Computed values

RhCaAs (#198) was studied in SCAN+rVV10, where its density of states within about 0.4 eV of the Fermi level equals 0.294 states/eV per atom.
Ba2BiTaO6 (Pmm2) was studied in MACE-MPA-0 (machine-learned potential), where its formation energy equals -2.61 eV/atom.
Within r2SCAN, SnNi6Sr2 (#12) (ε_[100] = +1%, uniaxial) is found to have a longest distance from Ni to its first shell of neighbours of 3.081 Å and a mean transverse strain of -0.281 %.
Within r2SCAN, W2ZrC2 (#71) is found to have a formation energy of -0.36 eV/atom.
AgSnSb (P3m1) (+0.5% biaxial strain in the (0001) plane) was studied in r2SCAN, where its lattice constant a equals 4.209 Å, its lattice constant c equals 5.009 Å, its density equals 7.526 g/cm³, its mean distance to the nearest neighbour equals 2.928 Å, its shortest distance from Sn to its first shell of neighbours equals 2.958 Å and its longest distance from Sn to its first shell of neighbours equals 2.975 Å.
Within PBEsol, Sc4Ba3O9 (#148) (ε_biax = -2% in the (0001) plane) (remark: doubtful: the cell's symmetry or starting geometry may have kept it from a lower structure) is found to have a mean distance to the nearest neighbour of 2.166 Å, a shortest distance from Sc to its first shell of neighbours of 2.038 Å and a longest distance from Sc to its first shell of neighbours of 2.203 Å.
Within MACE-MPA-0 (machine-learned potential), Ta3B2 (#127) (-4.5% (110) biaxial strain, out-of-plane dimension fixed) is found to have an energy relative to the unstrained cell of 131.1 meV/atom and a mean in-plane stress, positive in tension of -39.74 GPa.
Rb2TlAs (Amm2) (on the lattice of Cs2TlAs) was studied in HSE06, where its calculated smallest direct gap equals 0.653 eV.